Computed values

monoclinic MoTaS$_{2}$Se$_{2}$ (P2/m) | HSEsol | DOS within ~0.4 eV of E$_{F}$: 0.332 states/eV per atom
triclinic CuMn$_{2}$As$_{2}$O$_{8}$ (P$\bar{1}$), H$_\text{i}^{0}$ defect, supercell of 26 atoms | PBEsol+SOC | total magnetization of the cell: 19 μ_B | maximum local spin moment: 4.429 μ_B | maximum absolute m$_{orb}$ over all atomic sites: 0.058 μ_B
monoclinic indium gallium aluminum antimonide In$_{3}$Ga$_{2}$AlSb$_{6}$ (Pm), As$_\text{Sb}$ defect (next to 1 Ga and 3 In), 1/12 substitution | r²SCAN | unit-cell parameter a: 7.744 Å | lattice parameter b: 4.461 Å | c-axis length: 10.92 Å | average distance from the impurity site to the 4 nearest atoms: 2.634 Å | ΔV/V (per-atom volumes): -1.692 %
AgSO4 (I-4), (100) surface, 5.9 Å film | HSEsol (remark: doubtful: it includes the strain energy of another functional's geometry) | surface formation energy: 0.2 J/m2
tetragonal MgMoRh$_{2}$ intermetallic (P4/mmm), V$_\text{Rh}^{0}$ defect, 32-atom cell, chemical potentials of the pure elements | PET-OMat-S (machine-learned potential) | formation energy E$_{f}$: 2.5 eV
orthorhombic CuAsTe$_{3}$(110) (Cmc2$_{1}$), slab thickness = 12.4 Å | HSE | valence band maximum below the vacuum level: 4.7 eV
β-Hg (I4/mmm), He$_\text{i}^{0}$ defect, supercell of 32 atoms | GGA-PBEsol | maximum atomic displacement in the host lattice: 2.294 Å
Tl2HgSe2 (P21/c) | CAM-B3LYP | calculated largest energy gap near the Fermi level: 3.490 eV | calculated energy separation between the highest filled and lowest empty states: 3.490 eV
tetragonal CoAu$_{5}$ intermetallic (P4/mmm), (110)-oriented surface, slab thickness = 8.1 Å | GGA-PBEsol | net magnetic moment μ: 0.3 Bohr magnetons per atom
orthorhombic Al$_{3}$PAsSb(110) (C222$_{1}$), slab thickness = 11.0 Å | r²SCAN | valence band maximum below the vacuum level: 4.5 eV
tetragonal NiIn$_{3}$ intermetallic (P4$_{2}$/mnm) | DFT-LDA | DOS within ~0.4 eV of E$_{F}$: 0.493 states/eV per atom
tetragonal NiPd$_{2}$Fe intermetallic (P4/mmm) | GGA-PBEsol | DOS within ~0.4 eV of E$_{F}$: 0.956 states/eV per atom | near-E$_{F}$ spin polarization: -60.28 % | maximum local spin moment: 3.206 μ_B
rhombohedral Al$_{4}$NP$_{3}$(11$\bar{2}$0) (R3m), slab thickness = 5.5 Å | GGA-PBEsol | valence band maximum below the vacuum level: 5.4 eV
hexagonal Ti(10$\bar{1}$1) (P6/mmm), slab thickness = 11.4 Å | SevenNet-l3i5 (machine-learned potential) (remark: doubtful) | surface formation energy: 0.9 J/m2; vs experiment: Ti (phase not stated): mean surface energy = 1.7 J/m² (high temperature, printed temperature unit doubtful)
NiAs-type AlAs (P6$_{3}$/mmc), Cu$_\text{Al}$ defect, 8.33% Cu-doped | r²SCAN | DOS within ~0.4 eV of E$_{F}$: 0.308 states/eV per atom
Li8Te3SeO16 (P2) | GGA-PBEsol (remark: doubtful) | hole effective mass m$_{h}$* harmonically averaged over directions: 3.954 m_0
hexagonal Al$_{3}$CuLiNiY$_{3}$ (P$\bar{6}$2c) | GGA-PBEsol | formation energy per atom: -0.4 eV per atom
Bi$_{2}$Sb$_{2}$S$_{3}$Te$_{3}$, Bi$_\text{Te}^{0}$ defect (next to 2 Bi and 1 Sb) in a sheet, supercell of 20 atoms | LAK (remark: doubtful: the moment doesn't fit the electron count, so bands are partly filled on this k-mesh) | total magnetization of the cell: 0.778 μ_B | maximum local spin moment: 0.123 μ_B
monoclinic niobium vanadium carbide Nb$_{2}$VC$_{2}$(001) (C2/m), slab thickness = 11.0 Å | r²SCAN | average nearest-neighbor distance: 2.013 Å | distance between the top and bottom atomic planes of the slab: 9.672 Å | minimum interatomic distance: 1.855 Å
Fr4K2ICl5 (P-3m1) | GGA-PBEsol | bulk modulus K: 14 GPa
1T-PtSe$_{2}$, two-dimensional crystal, 2-layer slab | rev-vdW-DF2 (remark: doubtful) | geometric thickness (center to center of the outermost atoms): 7.779 Å | average interlayer spacing: 5.141 Å
AmCl3 (P63/m), (0001) surface, 6.2 Å film | GGA-PBEsol (remark: doubtful) | calculated band gap: 0.0 eV
La3Zn2 (I4/mmm), (001) surface, 9.5 Å film | vdW-DF3-opt2 | DOS within ~0.2 eV of E$_{F}$: 1.066 states/eV per atom
hexagonal GeI$_{2}$ (P6$_{3}$mc), Au$_\text{Ge}$ defect, 1/8 substitution | MGGAC | total magnetization of the cell: 1.018 μ_B | maximum local spin moment: 0.330 μ_B
tetragonal Cs$_{2}$GeCl$_{5}$Br(100) (I4mm), slab thickness = 14.7 Å | GGA-PBEsol | calculated band gap: 1.8 eV
tetragonal zirconium iron nickel silicide ZrFeNiSi$_{2}$ (I$\bar{4}$m2), Ni$_\text{Zr}^{0}$ defect, supercell of 25 atoms | HSE | DOS within ~0.4 eV of E$_{F}$: 0.354 states/eV per atom
silver uranium fluoride Ag2UF8 (I4/mmm) | HSE | calculated band gap: 2.9 eV
tetragonal Mg$_{3}$YPd$_{4}$ intermetallic (P4/mmm), V$_\text{Pd}^{0}$ defect, supercell of 32 atoms | r²SCAN | DOS within ~0.4 eV of E$_{F}$: 0.385 states/eV per atom
monoclinic barium strontium aluminum arsenide Ba$_{2}$SrAl$_{2}$As$_{4}$ (C2/m) | PET-OMat-S (machine-learned potential) | volume: 29 A^3/atom
TiV3 (P4/nmm) | GGA-PBEsol | DOS within ~0.2 eV of E$_{F}$: 1.728 states/eV per atom
LiSc2RuO6 (P21/c), neutral Ru vacancy, 40-atom cell | r²SCAN+D3(BJ) (remark: not the ground state) | total magnetization of the cell: 4 μ_B | maximum local spin moment: 1.196 μ_B
orthorhombic AgCuIn$_{4}$ intermetallic (Fmmm) | r²SCAN | unit-cell parameter a: 9.522 Å | lattice parameter b: 9.528 Å | c-axis length: 11.20 Å